r²SCAN+rVV10 gives Bi<sub>2</sub>ZrO<sub>5</sub> [P2<sub>1</sub>/c] a mass density of 8.44 g/cm³, an energy above the convex hull of competing phases of 69 meV/atom and a cohesive energy of the solid of 5.36 eV per atom. DFT-r2SCAN gives Ca<sub>3</sub>Y<sub>2</sub>Sb<sub>4</sub> [Cc] a calculated smallest direct gap of 0.34 eV. DFT-r2SCAN predicts that CrNi<sub>2</sub>Ir [P4<sub>2</sub>/mmc] has a magnetic moment per atom of 0.35 μ_B/atom. r²SCAN+U+rVV10 gives FePdSbO<sub>5</sub> [P2/m] a V/N of 11.4 Å3/atom. G0W0 from HSE06 with spin-orbit coupling predicts that Cd<sub>2</sub>Sn<sub>7</sub> [P-43m] (start: HSE06) has a classification margin from one-shot GW of 0.61 eV, an E<sub>inv</sub> (G0W0, negative for inverted bands) of -2.81 eV and a persistent inversion energy in the single-shot GW approximation of -0.61 eV. DFT-r2SCAN gives Heusler Rh2MnSn [Fm-3m] a bulk modulus B of 187 GPa. DFT-HSE06 predicts that K4CaCr3F12 [R-3] has a calculated band-gap energy of 3.23 eV. DFT-r2SCAN gives MnFe<sub>2</sub> [Cmcm] (remark: the magnetic order is undecided) a magnetic moment per atom of 3.12 μ_B/atom. DFT-r2SCAN predicts that Pd9Pb [P4/mmm] has a bulk modulus B of 166 GPa. r²SCAN+rVV10 gives MnS [R-3m] an energy advantage of parallel spin alignment over the best alternative arrangement of -281 meV per magnetic atom. r²SCAN+rVV10 gives V<sub>2</sub>AlAs<sub>3</sub> [Amm2] (remark: the magnetic order is undecided) a magnetic moment per atom of 0.05 μ_B/atom. r²SCAN+rVV10 gives Bi2IrO7 [C2/c] a heat of formation of -0.86 eV per atom.